Simulation summary

Task: estimate the rev-vdW-DF2 result for the reaction Si2Cl6* → SiCl2SiCl3* + Cl* on Si-terminated PtSi(011) (axes b < a < c) precovered with 5.7 Cl per nm² (1.58 nm² cell) (remark: the surface itself rearranges; DFT didn't follow the whole path).
Answer: transition-state Si–Cl bond length for the bond being broken 2.21 Å, imaginary frequency of the transition state (magnitude, rigid slab) 16 cm-1, transition-state net Bader charge of the adsorbate -0.33 e and change in forward activation energy on including zero-point energy -0.02 eV

Task: estimate the rev-vdW-DF2 result for the reaction SiCl$_4$* → SiCl$_3$* + Cl* on Si-terminated Mo$_3$Si(110) precovered with 4.4 Cl per nm² (1.35 nm² cell) (remark: DFT didn't follow the whole path).
Answer: transition-state Si–Cl bond length for the bond being broken 2.14 Å, imaginary frequency of the transition state (magnitude, rigid slab) 100 cm-1, transition-state net Bader charge of the adsorbate -0.20 e and change in forward activation energy on including zero-point energy -0.02 eV